Calculated properties

Task: estimate the r2SCAN+rVV10 with independent particles and HSE06's gap, where absorption reaches 1 per μm result for TaS2Cl2 [C2/m, no. 12] (gap: HSE06, wavelength: 589, thickness: 500) (remark: 0.40 eV above the gap).
Answer: photon energy at α = 1 × 10⁴ cm⁻¹ 2.65 eV

Q: What does r2SCAN+rVV10 with independent particles and HSE06's gap, where absorption reaches 1 per μm give for CuBa2O2I [Pmmn, no. 59] (gap: HSE06, wavelength: 589, thickness: 500) (remark: by direct transitions alone, 0.38 eV above the indirect gap)?
A: The photon energy at α = 1 × 10⁴ cm⁻¹ is 3.87 eV.

Q: What does r2SCAN with independent particles and HSE06's gap, where absorption reaches 1 per μm give for TaIrBa2O6 [Fm-3m, no. 225] (gap: HSE06, wavelength: 589, thickness: 500) (remark: 0.64 eV above the gap)?
A: The photon energy at α = 1 × 10⁴ cm⁻¹ is 3.90 eV.

Q: What does r2SCAN with independent particles and HSE06's gap, where absorption reaches 1 per μm give for rhombohedral LaAlO3 [R-3c] (gap: HSE06, wavelength: 589, thickness: 500) (remark: by direct transitions alone, 0.50 eV above the indirect gap)?
A: The photon energy at α = 1 × 10⁴ cm⁻¹ is 5.81 eV.

Q: What does r2SCAN with independent particles and G0W0's gap, where absorption reaches 1 per μm give for C11H9O10 [P-3] (gap: G0W0, wavelength: 589, thickness: 500) (remark: 1.46 eV above the gap)?
A: The photon energy at α = 1 × 10⁴ cm⁻¹ is 9.04 eV.

Task: estimate the r2SCAN+rVV10 with independent particles and HSE06's gap, where absorption reaches 1 per μm result for AlGa7Be3I16 [P1, no. 1] (gap: HSE06, wavelength: 589, thickness: 500).
Answer: photon energy at α = 1 × 10⁴ cm⁻¹ 3.07 eV

Q: What does r2SCAN with independent particles and HSE06's gap, where absorption reaches 1 per μm give for ordered Na0.5Li0.5MgCl3 [C2/m, no. 12] (gap: HSE06, wavelength: 589, thickness: 500)?
A: The photon energy at α = 1 × 10⁴ cm⁻¹ is 7.11 eV.

Q: What does r2SCAN with independent particles and HSE06's gap, where absorption reaches 1 per μm give for Hf11CaRb2N16 [P-3m1, no. 164] (gap: HSE06, wavelength: 589, thickness: 500) (remark: 0.62 eV above the gap)?
A: The photon energy at α = 1 × 10⁴ cm⁻¹ is 3.24 eV.